Simulation summary

WC run on Al₃PAsSb (space group P3m1, No. 156) finished: mean electron mass = 0.32 m_e
DFT-PBEsol run on CsAgSn₂O₃ (space group C2, No. 5) finished: mean electron mass = 0.60 m_e
DFT (r2SCAN) run on GaScInN₃ (space group P2/m, No. 10) finished: mean electron mass = 0.22 m_e
hybrid DFT (HSE06) run on CaIn2PbI5Br (space group P1) (remark: doubtful) finished: mean electron mass = 0.75 m_e
DFT-PBEsol run on BaSr₂Mg₂O₅ (space group C2/m, No. 12) finished: mean electron mass = 0.59 m_e
r²SCAN+D3(BJ)-ATM run on Na₂Cu₂SSe (space group Amm2, No. 38) finished: mean electron mass = 0.31 m_e
HLE17 run on Al₂SbAs (space group P-4m2, No. 115), 1 + 1 superlattice finished: mean electron mass = 0.14 m_e
DFT (r2SCAN) run on Ba₄PTe₂I (space group I4/mmm, No. 139) finished: mean electron mass = 0.37 m_e
DFT-PBEsol run on B₃N₂P (space group I-4m2, No. 119) finished: mean electron mass = 0.41 m_e
DFT (r2SCAN) run on GeSi₁₃ (space group R3m, No. 160) finished: mean electron mass = 0.26 m_e
r²SCAN+rVV10 run on Sn₆SiS₆O₂ (space group Imm2, No. 44) finished: mean electron mass = 0.49 m_e
DFT (r2SCAN) run on MgGaAlSeS₂Te (space group P1, No. 1) finished: mean electron mass = 0.29 m_e
DFT-PBEsol run on Cd₂Mg₃ZnS₆ (space group P1, No. 1) finished: mean electron mass = 0.20 m_e
HLE17 run on Fr₃OBr (space group P6₃/mmc, No. 194) finished: mean electron mass = 0.36 m_e
AM05 run on TlInSeCl6 (space group I-4) finished: mean electron mass = 0.56 m_e
DFT-PBEsol run on TaV₃O₁₀ (space group P1, No. 1) (remark: doubtful) finished: mean electron mass = 3.20 m_e